DFT results

Q: What does transition-state theory on ωB97M-V//r²SCAN+rVV10 give for tetrakis(dimethylamido)hafnium adsorbed on a full inhibitor layer of acetic acid (bound by AcOH + OH* → C2H3O2* + H2O; 3.4 per nm²), less one molecule per cell, on amorphous SiO2 surface with an OH density of 4.1 nm⁻² (lateral cell area: 1.45 nm²) (remark: not checked against measurements; one patch of a glass that a learned potential made; the slab has a lower form; with estimated vibrations)?
A: The log10 of the rate constant of molecular desorption in s⁻¹ (150 °C) is 10.8 and the log10 of the rate constant of molecular desorption in s⁻¹ (250 °C) is 13.0.